Computed values

Ca3Zn2Al9 [Immm]
functional: r²SCAN
unscreened Drude plasma energy: 4.32 eV
smallest principal Drude plasma energy ħω_p: 3.96 eV
energy of the lowest-lying plasmon: 13.50 eV
plasmonic figure of merit −ε′/ε″ at 633 nm: 0.09
solar absorptance at zero transmittance: 34 %
VLT (10 nm film): 14 %

Co5 Sb5 Ta4 [I-4]
functional: r²SCAN
average Bader volume of Ta: 15.2 Å³
average Bader volume of Co: 14.8 Å³
average Bader volume of Sb: 23.8 Å³

F6 Ga1 In2 Na1 [Fm-3m]
functional: r²SCAN
valence-band separation E_v1 − E_v2: 0.04 eV

Ag2 Bi2 K3 Rb1 [Pm]
functional: r²SCAN+rVV10
Bi 6s orbital occupancy per atom: 1.8
bismuth 6s band centre (filled states only, valence band top at zero): -9.73 eV
Bi 6p orbital occupancy per atom: 4.5
bismuth 6p band centre (filled states only, valence band top at zero): -0.84 eV

Ag2 Al1 Cu1 O4 [P2/m]
functional: r²SCAN+U
absolute value of eQV_zz/h at the aluminum nucleus: 3.73 MHz
highest pure quadrupole resonance frequency of aluminum: 1.11 MHz

Cl4 F1 U1 [I4/m]
functional: r²SCAN+rVV10
U spin moment magnitude (with SOC): 0.91 μB

Cr4Ir5Zn [P4/mmm]
functional: r²SCAN
relative change in magnetic moment per unit volumetric strain, (dM/M)/(dV/V): 1.73
bulk modulus −V(∂P/∂V): 227 GPa

Hf4 In3 Ti1 [P4/mmm]
functional: r²SCAN
volume: 21.1 Å^3/atom

Ga1 Pd2 Pt1 [Fmmm]
functional: r²SCAN
remark: metallic, and in good metals electrons carry most of the heat
electronic thermal conductivity from the Wiedemann–Franz law at room temperature: 31 W/mK
B/G: 3.84
longitudinal speed of sound: 4.33 km s⁻¹
S-wave velocity V_S: 1.90 km s⁻¹
Debye-averaged speed of sound: 2.15 km s⁻¹
Debye temperature: 260 K
κ_L,min: 0.75 W/mK

K1 Nb1 O6 Te1 [Ima2]
functional: r²SCAN
m*_DOS (electrons): 1.3 m0
CB effective density of states at room temperature: 3.7e+19 cm⁻³
energy difference between the first and second conduction bands: 1.31 eV
effective mass of holes: 2.8 m0
valence band DOS mass: 4.8 m0
effective density of states in the valence band at room temperature: 2.7e+20 cm⁻³

Hf5 In6 Zr1 [Cmmm]
functional: r²SCAN
nearest-neighbour Hf–Hf distance: 3.09 Å
nearest-neighbour In–In distance: 3.10 Å
Hf–Zr nearest-neighbor distance: 3.12 Å

Ba3 Pd4 Zn2 [C2/m]
functional: r²SCAN
interband ε_2 at 3 eV: 9.3
interband ε_2 at 5 eV: 3.5

TiMoAuAl [Pmmm]
functional: r²SCAN
incompressibility: 179 GPa

C5H4O3 [P21/c]
functional: r²SCAN+rVV10
first-order pressure coefficient of the electronic gap: -117 meV/GPa
calculated ∂E_g/∂(ln V): 1.62 eV
calculated direct-gap volume deformation potential a_V: 1.41 eV
bulk modulus −V(∂P/∂V): 13.9 GPa

SrCu4Bi [F-43m]
functional: r²SCAN
heat of formation: -0.02 eV per atom

H1 I1 S1 Sr1 [P63mc]
functional: HSE06
calculated energy gap: 4.90 eV

F4 K2 O1 Ru1 [Pbam]
functional: r²SCAN
Ru–O nearest-neighbor distance: 1.83 Å
Ru–F nearest-neighbor distance: 2.00 Å
K–F nearest-neighbor distance: 2.71 Å

PtRuO4 [I41md]
functional: r²SCAN
volume: 10.7 Å^3/atom

Cu2 Ti1 Zn1 [F-43m]
functional: r²SCAN
small-sphere absorption in water over the 400–700 nm range: 16 μm²/μm³
small-sphere absorption in water over the 700–1350 nm range: 6.0 μm²/μm³

Ag5 Ba2 La1 O6 [C2/m]
functional: r²SCAN
hole effective mass at 14° from the a axis: 0.89 m0
hole effective mass at 14° from the c* axis: 1.9 m0
hole mass along the b-axis: 14 m0

Na3CrZr2S6 [C2/m]
functional: r²SCAN
plasma frequency: 1.90 eV
RMS Fermi velocity: 3.26 ×10⁵ m/s
bulk resistivity × electron mean free path: 45.7 ×10⁻¹⁶ Ω m²
minimum plasma energy ħω_p: 0.82 eV
plasma frequency along the direction where it is highest: 2.34 eV
product of resistivity and electron mean free path along the most favourable axis: 30.5 ×10⁻¹⁶ Ω m²

Mn4SiO4(TeO3)Cl2 [P21/m]
functional: r²SCAN+U+rVV10 shifted to the HSE06 gap
photon energy at which the direct absorption coefficient reaches 1 μm⁻¹: 3.77 eV
calculated optical absorption onset relative to E_g: 0.01 eV
photon energy at which the direct absorption coefficient reaches 10 μm⁻¹: 4.61 eV
α_dir(589 nm): 0.00 per μm
ideal solar conversion efficiency of a 0.5 micron thick PV cell without phonon-assisted absorption: 0.3 %

Ta3TeBr7 [Cm]
functional: r²SCAN+rVV10
valence band DOS mass: 13 m0
effective density of states in the valence band at room temperature: 1.1e+21 cm⁻³
valence-band separation E_v1 − E_v2: 0.02 eV

Hf1 O8 Ti3 [P-1]
functional: r²SCAN
elastic modulus c45: -5.4 GPa
elastic modulus c46: -0.4 GPa
elastic modulus c56: 22.9 GPa

Ir3 V1 W2 [Pmmm]
functional: r²SCAN
interband ε_2 at 0.5 eV: 42
interband ε_2 at 0.75 eV: 17
interband ε_2 at 1 eV: 18
interband ε_2 at 1.25 eV: 24
interband ε_2 at 1.5 eV: 28
interband ε_2 at 2 eV: 27

In11 Mg1 Sr1 [C2/m]
functional: r²SCAN
R(450 nm): 85 %
R(550 nm): 84 %
R(633 nm): 83 %
R(650 nm): 83 %

N7 P4 Tl1 [Pmn21]
functional: r²SCAN
average Bader volume of Tl: 25.6 Å³
average Bader volume of P: 3.4 Å³
average Bader volume of N: 14.8 Å³

As1 Cs1 Ga1 H1 [P3m1]
functional: r²SCAN+rVV10
absolute value of eQV_zz/h at the gallium nucleus: 17.0 MHz
highest pure quadrupole resonance frequency of gallium: 8.51 MHz
electric field gradient V_zz at As: -15.1 ×10²¹ V/m²
asymmetry parameter η of the As EFG tensor: 0.00
absolute value of eQV_zz/h at the arsenic nucleus: 113 MHz
highest pure quadrupole resonance frequency of arsenic: 56.7 MHz

Bi1 La3 O7 [Cmcm]
functional: r²SCAN
shear elastic modulus: 64.6 GPa
E-modulus: 167 GPa
Poisson's ratio: 0.29
theoretical density: 6.96 g/cm^3
bulk modulus −V(∂P/∂V): 135 GPa
universal anisotropy index (5G_V/G_R + K_V/K_R − 6): 0.06

YAsS3 [Ama2]
functional: r²SCAN+rVV10 shifted to the HSE06 gap
zero-frequency electronic refractive index: 2.46
high-frequency dielectric constant: 6.07
n(589 nm): 2.70
Δn (long-wavelength limit): 0.074
birefringence Δn at 589 nm: 0.196
photon energy at which the direct absorption coefficient reaches 1 μm⁻¹: 2.46 eV

Ca1 Cl4 Rb1 Tl1 [I4mm]
functional: r²SCAN+rVV10
m*_DOS (electrons): 3.6 m0
CB effective density of states at room temperature: 1.7e+20 cm⁻³
energy difference between the first and second conduction bands: 0.80 eV
effective mass of holes: 3.3 m0
valence band DOS mass: 6.9 m0
effective density of states in the valence band at room temperature: 4.6e+20 cm⁻³

Na4NpO4(OH)3·2H2O [P-1]
functional: r²SCAN
H 1s orbital occupancy per atom: 0.3
hydrogen 1s band centre (filled states only, valence band top at zero): -5.73 eV